Computed values

Compound & System & Theory & Remark & Result \\
\hline
reaction Ir(MeCp)(chd)* + O* → Ir(cyclo[C(CH2)CHCHCHCH])(chd)* + OH* on Ir(111) precovered with 7.4 O per nm² & 1.61 nm² cell, chd: 1,3-cyclohexadiene & harmonic transition-state theory on r2SCAN+rVV10//rev-vdW-DF2 & the same calculation in rev-vdW-DF2 missed its lab check on clean surfaces' barriers; an adsorbed state may be short-lived; may be too fast, as any rise to the separated fragments isn't counted & log10 of the forward rate constant in s⁻¹ (200 °C, per site at unit coverages) 0.9; log10 of the forward rate constant in s⁻¹ (300 °C, per site at unit coverages) 3.1; log10 of the forward rate constant in s⁻¹ (400 °C, per site at unit coverages) 4.7 \\
the reaction cyclo[CH(SiH3)CHCHCHCH]* → cyclo[CH(SiH2)CHCHCHCH]* + H* on Ru/Si-terminated CsCl-type RuSi(110) & - & harmonic transition-state theory on r2SCAN+rVV10//rev-vdW-DF2 & the same calculation in rev-vdW-DF2 missed its lab check on barriers; it probably has a faster way to split & log10 of the forward rate constant in s⁻¹ (200 °C) 10.3; log10 of the forward rate constant in s⁻¹ (300 °C) 10.8; log10 of the forward rate constant in s⁻¹ (400 °C) 11.2; log10 of the backward rate constant in s⁻¹ (300 °C, per site at unit coverages) 10.1; log10 of the reaction probability per collision from the gas (300 °C) 0.0 \\
the reaction Ni(cyclo[CCHCHCHCH])(CH2CHCH2)* → Ni(CH2CHCH2)* + cyclo[CCHCHCHCH]* on Al/Ni-terminated NiAl(110) & - & harmonic transition-state theory on r2SCAN+rVV10//rev-vdW-DF2 & the same calculation in rev-vdW-DF2 missed its lab check on barriers & log10 of the forward rate constant in s⁻¹ (200 °C) 5.2; log10 of the forward rate constant in s⁻¹ (300 °C) 6.7; log10 of the forward rate constant in s⁻¹ (400 °C) 7.7; log10 of the backward rate constant in s⁻¹ (300 °C, per site at unit coverages) 9.1 \\
dissociation of adsorbed BHCl into adsorbed BCl and H on W(110) & - & harmonic transition-state theory on RPBE//rev-vdW-DF2 & - & log10 of the forward rate constant in s⁻¹ (200 °C) 12.0; log10 of the forward rate constant in s⁻¹ (300 °C) 12.2; log10 of the forward rate constant in s⁻¹ (400 °C) 12.3; log10 of the backward rate constant in s⁻¹ (300 °C, per site at unit coverages) 9.2 \\
dissociation of adsorbed Ru(CH₃) into adsorbed Ru(CH₂) and H on Ru(0001) & - & harmonic transition-state theory on rev-vdW-DF2 & this method missed its lab check on barriers & log10 of the forward rate constant in s⁻¹ (200 °C) 7.2; log10 of the forward rate constant in s⁻¹ (300 °C) 8.0; log10 of the forward rate constant in s⁻¹ (400 °C) 8.5; log10 of the backward rate constant in s⁻¹ (300 °C, per site at unit coverages) 7.9 \\
chlorine loss from adsorbed SiClOH (SiClOH* → SiOH* + Cl*) on the Mo/Si-terminated (110) slab of tetragonal MoSi₂ & - & harmonic transition-state theory on optB88-vdW//rev-vdW-DF2 & the same calculation in rev-vdW-DF2 missed its lab check on barriers & log10 of the forward rate constant in s⁻¹ (200 °C) 12.0; log10 of the forward rate constant in s⁻¹ (300 °C) 12.1; log10 of the forward rate constant in s⁻¹ (400 °C) 12.1; log10 of the backward rate constant in s⁻¹ (300 °C, per site at unit coverages) 10.0 \\
the reaction SiH2N(CH3)2* → N(CH3)2* + SiH2* on Si-terminated Mo5Si3(110) & - & harmonic transition-state theory on optB88-vdW//rev-vdW-DF2 & the same calculation in rev-vdW-DF2 missed its lab check on barriers & log10 of the forward rate constant in s⁻¹ (200 °C) 3.3; log10 of the forward rate constant in s⁻¹ (300 °C) 4.9; log10 of the forward rate constant in s⁻¹ (400 °C) 6.1; log10 of the backward rate constant in s⁻¹ (300 °C, per site at unit coverages) 3.6 \\
decomposition of adsorbed Ti(NH₃)Cl₂ to adsorbed TiCl₂ and adsorbed NH₃ on N/Ti-terminated TiN(100) & - & harmonic transition-state theory on rev-vdW-DF2 & this method missed its lab check on barriers & log10 of the forward rate constant in s⁻¹ (200 °C) 9.5; log10 of the forward rate constant in s⁻¹ (300 °C) 10.0; log10 of the forward rate constant in s⁻¹ (400 °C) 10.3; log10 of the backward rate constant in s⁻¹ (300 °C, per site at unit coverages) 10.3 \\
SiBr* dissociation to Br* and Si* on the Si-terminated (112) surface of tetragonal WSi₂ & - & harmonic transition-state theory on optB88-vdW//rev-vdW-DF2 & the same calculation in rev-vdW-DF2 missed its lab check on barriers & log10 of the forward rate constant in s⁻¹ (200 °C) 10.3; log10 of the forward rate constant in s⁻¹ (300 °C) 10.7; log10 of the forward rate constant in s⁻¹ (400 °C) 10.9; log10 of the backward rate constant in s⁻¹ (300 °C, per site at unit coverages) 5.7 \\
scission of surface-bound CCO into surface-bound CO and a carbon adatom on Mo(111) & - & harmonic transition-state theory on RPBE//rev-vdW-DF2 & - & log10 of the forward rate constant in s⁻¹ (200 °C) 6.6; log10 of the forward rate constant in s⁻¹ (300 °C) 7.7; log10 of the forward rate constant in s⁻¹ (400 °C) 8.6; log10 of the backward rate constant in s⁻¹ (300 °C, per site at unit coverages) 11.3 \\
elementary step MoO₂(NH₂)Br₂* + H* → MoO₂(NH₂)Br* + HBr* on β-Mo₂N(001) with mixed Mo/N termination & - & harmonic transition-state theory on RPBE//rev-vdW-DF2 & a much lower path may exist; only an estimate, as no saddle converged & log10 of the forward rate constant in s⁻¹ (200 °C, per site at unit coverages) -8.4; log10 of the forward rate constant in s⁻¹ (300 °C, per site at unit coverages) -4.9; log10 of the forward rate constant in s⁻¹ (400 °C, per site at unit coverages) -2.5; log10 of the backward rate constant in s⁻¹ (300 °C, per site at unit coverages) 3.2 \\
cleavage of hydrogen from surface-bound SiH₂F₂, with SiHF₂ and H both staying adsorbed, on NiSi₂(111) terminated by silicon & - & harmonic transition-state theory on optB88-vdW//rev-vdW-DF2 & the same calculation in rev-vdW-DF2 missed its lab check on barriers & log10 of the forward rate constant in s⁻¹ (200 °C) 6.0; log10 of the forward rate constant in s⁻¹ (300 °C) 7.0; log10 of the forward rate constant in s⁻¹ (400 °C) 7.6; log10 of the backward rate constant in s⁻¹ (300 °C, per site at unit coverages) 2.4; log10 of the reaction probability per collision from the gas (300 °C) -6.0 \\
cleavage of chlorine from surface-bound AlH₂Cl, with AlH₂ and Cl both staying adsorbed, on Al₃Ti(110) terminated by aluminum & - & harmonic transition-state theory on r2SCAN+rVV10//rev-vdW-DF2 & the same calculation in rev-vdW-DF2 missed its lab check on barriers & log10 of the forward rate constant in s⁻¹ (200 °C) 8.7; log10 of the forward rate constant in s⁻¹ (300 °C) 9.4; log10 of the forward rate constant in s⁻¹ (400 °C) 10.0; log10 of the backward rate constant in s⁻¹ (300 °C, per site at unit coverages) 12.1; log10 of the reaction probability per collision from the gas (300 °C) 0.0 \\
splitting of adsorbed (CH₃)₃CN into adsorbed CH₃C(CH₂)(CH₃)N and one hydrogen adatom on the nitrogen-terminated (10-11) plane of epsilon-phase TaN & - & harmonic transition-state theory on optB88-vdW//rev-vdW-DF2 & the same calculation in rev-vdW-DF2 missed its lab check on barriers & log10 of the forward rate constant in s⁻¹ (200 °C) 0.6; log10 of the forward rate constant in s⁻¹ (300 °C) 2.6; log10 of the forward rate constant in s⁻¹ (400 °C) 4.0; log10 of the backward rate constant in s⁻¹ (300 °C, per site at unit coverages) -1.6 \\
bond-breaking step that turns adsorbed CCHCHCHC into adsorbed CCHCHCC plus hydrogen adatom on Al/Sc-terminated Al₃Sc(111) & - & harmonic transition-state theory on rev-vdW-DF2 & this method missed its lab check on barriers; a much lower path may exist & log10 of the forward rate constant in s⁻¹ (200 °C) 1.9; log10 of the forward rate constant in s⁻¹ (300 °C) 3.8; log10 of the forward rate constant in s⁻¹ (400 °C) 5.2; log10 of the backward rate constant in s⁻¹ (300 °C, per site at unit coverages) 5.9 \\
reaction Al(Me-amd)Cl* → Al(Me-amd)* + Cl* on Al-terminated RuAl(100) & Me-amd: N,N'-dimethylacetamidinate & harmonic transition-state theory on optB88-vdW//rev-vdW-DF2 & the same calculation in rev-vdW-DF2 missed its lab check on barriers & log10 of the forward rate constant in s⁻¹ (200 °C) 7.0; log10 of the forward rate constant in s⁻¹ (300 °C) 8.2; log10 of the forward rate constant in s⁻¹ (400 °C) 9.0; log10 of the backward rate constant in s⁻¹ (300 °C, per site at unit coverages) 9.4 \\
cleavage of chlorine from surface-bound MoO₂Cl₂, with MoO₂Cl and Cl both staying adsorbed, on Mo₃Si(110) terminated by silicon & - & harmonic transition-state theory on optB88-vdW//rev-vdW-DF2 & the same calculation in rev-vdW-DF2 missed its lab check on barriers; it probably has a faster way to split & log10 of the forward rate constant in s⁻¹ (200 °C) 9.4; log10 of the forward rate constant in s⁻¹ (300 °C) 10.0; log10 of the forward rate constant in s⁻¹ (400 °C) 10.5; log10 of the backward rate constant in s⁻¹ (300 °C, per site at unit coverages) 8.3; log10 of the reaction probability per collision from the gas (300 °C) 0.0 \\
surface reaction CH₃N(CH₂)CHCHN(CH₃)CH₃* → CH₃N(CH₂)CHCHN(CH₂)CH₃* + H* on the Ni-terminated δ-Ni₂Si(100) surface (axes b < a < c) & - & harmonic transition-state theory on optB88-vdW//rev-vdW-DF2 & the same calculation in rev-vdW-DF2 missed its lab check on barriers & log10 of the forward rate constant in s⁻¹ (200 °C) 6.3; log10 of the forward rate constant in s⁻¹ (300 °C) 7.4; log10 of the forward rate constant in s⁻¹ (400 °C) 8.2; log10 of the backward rate constant in s⁻¹ (300 °C, per site at unit coverages) 8.0 \\
SiI₃N(CH₃)₂* dissociation to SiI₂N(CH₃)₂* + I* over Si-terminated TiSi(210) (lattice constants b < c < a) & - & harmonic transition-state theory on RPBE//rev-vdW-DF2 & - & log10 of the forward rate constant in s⁻¹ (200 °C) 11.7; log10 of the forward rate constant in s⁻¹ (300 °C) 11.9; log10 of the forward rate constant in s⁻¹ (400 °C) 12.0; log10 of the backward rate constant in s⁻¹ (300 °C, per site at unit coverages) -0.6; log10 of the reaction probability per collision from the gas (300 °C) -7.8 \\
reaction Al(CH3)* → Al* + CH3* on Al-terminated γ-TiAl(110) & - & harmonic transition-state theory on r2SCAN+rVV10//rev-vdW-DF2 & the same calculation in rev-vdW-DF2 missed its lab check on barriers; the energy of spin polarization is rev-vdW-DF2's; the slab's lower magnetic state isn't used & log10 of the forward rate constant in s⁻¹ (200 °C) -2.5; log10 of the forward rate constant in s⁻¹ (300 °C) 0.0; log10 of the forward rate constant in s⁻¹ (400 °C) 1.9; log10 of the backward rate constant in s⁻¹ (300 °C, per site at unit coverages) 11.0 \\
dissociation of adsorbed Al(CH₃)₃Cl into adsorbed Al(CH₃)₃ and Cl on Cu(111) & - & harmonic transition-state theory on rev-vdW-DF2 & this method missed its lab check on barriers; only an estimate, as no saddle converged & log10 of the forward rate constant in s⁻¹ (200 °C) 10.8; log10 of the forward rate constant in s⁻¹ (300 °C) 11.1; log10 of the forward rate constant in s⁻¹ (400 °C) 11.4; log10 of the backward rate constant in s⁻¹ (300 °C, per site at unit coverages) 9.7 \\
the reaction BH2N(C(CH3)(NCH3))(CH3)* → BHN(C(CH3)(NCH3))(CH3)* + H* on Rh(111) & - & harmonic transition-state theory on rev-vdW-DF2 & this method missed its lab check on barriers & log10 of the forward rate constant in s⁻¹ (200 °C) 13.0; log10 of the forward rate constant in s⁻¹ (300 °C) 13.1; log10 of the forward rate constant in s⁻¹ (400 °C) 13.1; log10 of the backward rate constant in s⁻¹ (300 °C, per site at unit coverages) 11.3; log10 of the reaction probability per collision from the gas (300 °C) 0.0 \\
decomposition of adsorbed SiCl₂OC(CH₃)(CHC(CH₃)(O)) to adsorbed SiClOC(CH₃)(CHC(CH₃)(O)) and an adsorbed chlorine atom on the silicon-terminated (011) surface of IrSi (indexed with b < a < c) & - & harmonic transition-state theory on RPBE//rev-vdW-DF2 & - & log10 of the forward rate constant in s⁻¹ (200 °C) 10.4; log10 of the forward rate constant in s⁻¹ (300 °C) 10.8; log10 of the forward rate constant in s⁻¹ (400 °C) 11.1; log10 of the backward rate constant in s⁻¹ (300 °C, per site at unit coverages) 1.6 \\
CH₃N(CH₃)CH₂CHN(CH₃)CH₃(a) → CH₃N(CH₃)CH₂CH(a) + N(CH₃)₂(a) at the Si-terminated CoSi₂(111) surface & - & harmonic transition-state theory on rev-vdW-DF2 & this method missed its lab check on barriers & log10 of the forward rate constant in s⁻¹ (200 °C) 7.9; log10 of the forward rate constant in s⁻¹ (300 °C) 8.9; log10 of the forward rate constant in s⁻¹ (400 °C) 9.6; log10 of the backward rate constant in s⁻¹ (300 °C, per site at unit coverages) -0.5 \\
SiI₃OC(CH₃)(CHC(CH₃)(O))(a) fragmentation to acac(a) + SiI₃(a) on (011)-oriented, Si-terminated RhSi (MnP type, axes chosen so that b < a < c) & acac: acetylacetonate & harmonic transition-state theory on rev-vdW-DF2 & this method missed its lab check on barriers; a lower, chelated state may have been missed; only an estimate, as no saddle converged; a reactant or product has no intact minimum; further bonds break past the saddle & log10 of the forward rate constant in s⁻¹ (200 °C) 5.6; log10 of the forward rate constant in s⁻¹ (300 °C) 6.7; log10 of the forward rate constant in s⁻¹ (400 °C) 7.6 \\
cleavage of hydrogen from surface-bound CH₂NH₂, with CHNH₂ and H both staying adsorbed, on TaSi₂(10-12) terminated by silicon & - & harmonic transition-state theory on RPBE//rev-vdW-DF2 & - & log10 of the forward rate constant in s⁻¹ (200 °C) 0.7; log10 of the forward rate constant in s⁻¹ (300 °C) 2.8; log10 of the forward rate constant in s⁻¹ (400 °C) 4.3 \\
SiCl* + H* → HCl* + Si* on an Ni/Si-terminated NiSi(111) slab & - & harmonic transition-state theory on rev-vdW-DF2 & this method missed its lab check on barriers & log10 of the forward rate constant in s⁻¹ (200 °C, per site at unit coverages) -4.2; log10 of the forward rate constant in s⁻¹ (300 °C, per site at unit coverages) -1.2; log10 of the forward rate constant in s⁻¹ (400 °C, per site at unit coverages) 0.9; log10 of the backward rate constant in s⁻¹ (300 °C, per site at unit coverages) 10.7 \\
splitting of chemisorbed PCH₃ into adsorbed CH₃ and a phosphorus adatom on Al-terminated θ-CuAl₂(001) & - & harmonic transition-state theory on r2SCAN+rVV10//rev-vdW-DF2 & the same calculation in rev-vdW-DF2 missed its lab check on barriers & log10 of the forward rate constant in s⁻¹ (200 °C) 0.2; log10 of the forward rate constant in s⁻¹ (300 °C) 2.5; log10 of the forward rate constant in s⁻¹ (400 °C) 4.0; log10 of the backward rate constant in s⁻¹ (300 °C, per site at unit coverages) -1.6 \\
bond-breaking step that turns adsorbed Al(C₂H₅)₃Cl into adsorbed Al(C₂H₅)₃ plus chlorine adatom on Al/Co-terminated CoAl(110) & - & harmonic transition-state theory on rev-vdW-DF2 & this method missed its lab check on barriers & log10 of the forward rate constant in s⁻¹ (200 °C) 11.7; log10 of the forward rate constant in s⁻¹ (300 °C) 11.8; log10 of the forward rate constant in s⁻¹ (400 °C) 11.9; log10 of the backward rate constant in s⁻¹ (300 °C, per site at unit coverages) 6.7 \\
the reaction CCHCHCHC* → CHCHCHC* + C* on Si/Ti-terminated C54-TiSi2(131) (axes a < b < c) & - & harmonic transition-state theory on rev-vdW-DF2 & this method missed its lab check on barriers & log10 of the forward rate constant in s⁻¹ (200 °C) -4.6; log10 of the forward rate constant in s⁻¹ (300 °C) -1.5; log10 of the forward rate constant in s⁻¹ (400 °C) 0.7 \\
splitting of surface-bound HI into adsorbed hydrogen and iodine atoms on Co/Si-terminated CoSi(100) & - & harmonic transition-state theory on r2SCAN+rVV10//rev-vdW-DF2 & the same calculation in rev-vdW-DF2 missed its lab check on barriers; the saddle is mainly another motion than the bond's breaking; the slab's lower magnetic state isn't used & log10 of the forward rate constant in s⁻¹ (200 °C) 11.4; log10 of the forward rate constant in s⁻¹ (300 °C) 11.5; log10 of the forward rate constant in s⁻¹ (400 °C) 11.6; log10 of the backward rate constant in s⁻¹ (300 °C, per site at unit coverages) 2.3; log10 of the reaction probability per collision from the gas (300 °C) 0.0 \\
reaction Ta(CH3NCH2)(N(CH3)2)* → Ta(N(CH3)2)* + CH3NCH2* on Al-terminated Al3Ta(110) & - & harmonic transition-state theory on rev-vdW-DF2 & this method missed its lab check on barriers; a much lower path may exist & log10 of the forward rate constant in s⁻¹ (200 °C) -6.7; log10 of the forward rate constant in s⁻¹ (300 °C) -3.2; log10 of the forward rate constant in s⁻¹ (400 °C) -0.7; log10 of the backward rate constant in s⁻¹ (300 °C, per site at unit coverages) 7.8 \\